Calculated properties

compound & space group & case & expt. & functional & remark & result \\
\hline
Y$_{3}$NiAl$_{4}$ & Im$\bar{3}$m, #229 & - & - & PBEsol & - & bulk elastic modulus 71 GPa \\
Hf2Pd2LiAg & Amm2 & - & - & r2SCAN & without LO-TO splitting & highest phonon wavenumber at q = 0 (without LO–TO splitting) 464 cm-1 \\
LiCaN & P4$_{2}$/mmc, #131 & - & - & LDA & without LO-TO splitting & highest phonon wavenumber at q = 0 (without LO–TO splitting) 797 cm-1 \\
Ba$_{2}$Rh$_{2}$Si$_{3}$Ge$_{3}$ & C2, #5 & [001] axis strained by -2.25%, remaining dimensions unchanged & - & PBEsol & - & lowest zone-center optical phonon frequency (negative if imaginary) 86.99 cm-1 \\
PtNO$_{2}$F$_{6}$ & Cmmm, #65 & pressurized to 2 GPa & - & rVV10 & - & mean atomic volume 12 Å^3/atom \\
CuCN & P6mm & - & - & HSE06+D3(BJ) & - & theoretical band gap E$_{g}$ 2.1 eV \\
RbNaCdSnS4 & I-4 & - & - & HSE06 & without LO-TO splitting & highest phonon wavenumber at q = 0 (without LO–TO splitting) 358 cm-1 \\
VMoC$_{2}$ & R3m, #160 & - & - & r2SCAN+SOC & - & mean atomic volume 10 Å^3/atom \\
Sc2IrAg & P4/mmm & - & - & r2SCAN & - & N(E) within ~0.2 eV of E$_{F}$ 0.559 states/eV per atom; average Fermi velocity 4.163 10⁵ m/s; direction-averaged ω$_{p}$ 4.590 eV; ab-plane unscreened plasma frequency 4.158 eV; intraband plasma frequency ω$_{p}$ (E ∥ c) 5.351 eV; directionally averaged resistivity–mean free path product 13.10 10⁻¹⁶ Ω m² \\
MoTa$_{2}$VC$_{3}$ & R3m, #160 & - & - & HSE06 & - & N(E) within ~0.2 eV of E$_{F}$ 0.329 states/eV per atom \\
TaPtSe$_{3}$Te & Cm, #8 & (100)-plane biaxial strain: -3.6% & - & r2SCAN+D3(BJ) & - & a-axis length 14.37 Å; lattice parameter b 3.509 Å; unit-cell edge length c 5.932 Å; density 9.019 g/cm3; average nearest-neighbor distance ⟨d$_{NN}$⟩ 2.535 Å; shortest Ta–neighbor distance in the first coordination shell 2.455 Å \\
Hf$_{2}$WPd & P4/mmm, #123 & under uniaxial strain of +3% in the [110] direction & - & HSE06 & - & mean atomic volume 18 Å^3/atom \\
ScInAlN$_{3}$ & P$\bar{3}$m1, #164 & - & - & LDA & - & hole effective mass (harmonic mean over directions) 0.625 m0 \\
AlB2-type manganese diboride & - & - & formation enthalpy -94.1 kJ/mol (hexagonal, 298.15 K) & PET-OMat-S (machine-learned potential) & - & formation enthalpy -0.3 eV atom⁻¹ \\
Zr$_{3}$Ga & Pm$\bar{3}$n, #223 & - & - & HSE06 & - & formation enthalpy -0.3 eV atom⁻¹ \\
Na$_{2}$ZnSiSe$_{4}$ & I$\bar{4}$2m, #121 & - & - & PBEsol+D4 & - & CBM effective mass 0.37 m0 \\